Computed values

According to DFT (PBEsol), tin dioxide (P3_121) has a lowest optical phonon at the zone centre (negative if imaginary) of 96.18 cm⁻¹. According to DFT (PBE), calcite-type cobalt carbonate ([0001] axis strained uniaxially by +3%) has a lowest optical phonon at the zone centre (negative if imaginary) of 158.2 cm⁻¹. At the DFT (PBE) level, a nanosheet of BiSbSeTe2 (in-plane strain: -1%, biaxial) shows a lowest optical phonon at the zone centre (negative if imaginary) of 35.33 cm⁻¹. According to PET-OMat-S (machine-learned potential), silver sulfide (Fm-3m) has a lowest optical phonon at the zone centre (negative if imaginary) of -86.63 cm⁻¹. According to PET-OMAD-S (machine-learned potential), InGaNSb (Pm) has a lowest optical phonon at the zone centre (negative if imaginary) of 40.81 cm⁻¹. According to DFT (PBE), B32 LiIn (at the lattice parameters of LiCd) has a lowest optical phonon at the zone centre (negative if imaginary) of 139.6 cm⁻¹. According to MACE-MPA-0 (machine-learned potential), KScSn2O6 (P4/mmm) has a lowest optical phonon at the zone centre (negative if imaginary) of -268.9 cm⁻¹. At the MACE-MPA-0 (machine-learned potential) level, EuPdRuAs2 (P4/nmm) shows a lowest optical phonon at the zone centre (negative if imaginary) of 55.35 cm⁻¹. At the PET-MAD-S 1.6+D3(BJ) (machine-learned potential) level, In3GaSe2S2 (P3m1) (at 3 GPa) shows a lowest optical phonon at the zone centre (negative if imaginary) of 28.07 cm⁻¹. At the r2SCAN+rVV10 level, ordered In0.5Ga0.5S (P-6m2) shows a lowest optical phonon at the zone centre (negative if imaginary) of 21.75 cm⁻¹. According to DFT-LDA, HgZn3S2Se2 (P3m1) has a lowest optical phonon at the zone centre (negative if imaginary) of 29.87 cm⁻¹. According to DFT (PBE), IrPtSi2 (Pmm2) has a lowest optical phonon at the zone centre (negative if imaginary) of 95.03 cm⁻¹.